Computed values

Crystal; System; Functional; Remark; Mean position above Ev of the Ti d level in the conduction band [eV]; E_bottom(Ti d level in CB) − EV [eV]; Upper edge of the Ti d level in the conduction band relative to the VBM [eV]; Proportion of states occupied in the conduction-band Ti d level [%]; Ti site-projected character of the CB-resonant Ti d state [%]
Si (Fd-3m) doped with 0.781 at.% substitutional Ti (3.9×10²⁰ cm⁻³); periodic array of neutral dopants, at the undoped r2SCAN lattice, no spin-orbit coupling; LAK on r2SCAN geometries; not checked against measurements; 1.53; 1.04; 2.18; 0.0; 51